Calculated properties

[r²SCAN+rVV10] Li₄TbDy₃Te₈ (R3̄m, No. 166): splitting of the top two valence bands = 0.00 eV
[r2SCAN] SrSiTeO6 (P-31c): splitting of the top two valence bands = 0.00 eV
[r²SCAN+rVV10] SrLaAgS₃ (P2₁/m, No. 11): splitting of the top two valence bands = 0.23 eV
[r2SCAN] AgTa(AsO₄)₂ (P3̄m1, No. 164): splitting of the top two valence bands = 0.00 eV
[r2SCAN] K₂ZrTiO₅ (Cmc2₁, No. 36): splitting of the top two valence bands = 0.00 eV
[r2SCAN] YScOSe₂ (P4/nmm, No. 129): splitting of the top two valence bands = 0.00 eV
[r2SCAN] Ca3Ga2N4 (C2/c): splitting of the top two valence bands = 0.19 eV
[r²SCAN+rVV10] K4LaTb3Se8 (R-3m): splitting of the top two valence bands = 0.00 eV